DFT results

| Formula | Symmetry | Theory | Remark | Enthalpy of formation [eV atom⁻¹] |
|---|---|---|---|---|
| monoclinic K2HgSnS4 | C2 | LDA | doubtful: it includes the strain energy of another functional's geometry | -0.97 |
| orthorhombic B5Al3PSb7 | Pmm2 | r2SCAN | - | 0.22 |
| hexagonal Ti2S | P63/mmc | PBEsol | - | -1.07 |
| orthorhombic RuSb4 | C2221 | SevenNet-l3i5 (machine-learned potential) | - | -0.15 |
| rhombohedral CrRh | R-3m | SCAN | not the ground state; doubtful: it includes the strain energy of another functional's geometry | 0.19 |
| cubic PtAsS | P213 | HSE06 | - | -0.46 |
| tetragonal TaNbCo2Ag4 | P-4m2 | HSE06 | doubtful: it includes the strain energy of another functional's geometry | 0.63 |
| tetragonal K5PtCuO2 | P4/mmm | r2SCAN | - | -0.66 |
| triclinic C6H8N3S5Re | P-1 | LDA | - | -0.29 |
| orthorhombic PbZn2SnS4 | Pmmm | PBEsol | - | -0.38 |
| tetragonal Ti2Co2In | P4/mbm | r2SCAN | - | -0.27 |
| rhombohedral Ga3Al2P3As2 | R3m | PET-OMAD-S (machine-learned potential) | - | -0.41 |
| AgInS2 | Amm2 | PBEsol | - | -0.35 |
| TaPt5 | P-62m | SCAN | doubtful: it includes the strain energy of another functional's geometry | -0.53 |
| monoclinic Sr4Ca2SnGeTe8 | C2/m | PBEsol | - | -1.28 |
| rhombohedral BaPb2Ta2O8 | R3m | HSE06 | - | -2.38 |
| orthorhombic Rh5Pt | Cmmm | r2SCAN | - | -0.02 |
| hexagonal ScCo2C | P6222 | r2SCAN | - | -0.29 |
| CaLaAl4 | F-43m | PBEsol+D3(BJ) | doubtful: it includes the strain energy of another functional's geometry | -0.40 |
| Li2YScSe4 | P2/m | PBEsol | - | -1.66 |
| rhombohedral SrCo2Mn2O8 | R-3 | PBE+U | - | -1.71 |
| orthorhombic Cs2Ca2H2Cl3F | Cmcm | SevenNet-0+D3(BJ) (machine-learned potential) | - | -1.98 |
| orthorhombic MnFe14Al | Cmmm | optPBE-vdW | doubtful: it includes the strain energy of another functional's geometry | -0.01 |
| ScMnAl | Imma | PBEsol | - | -0.31 |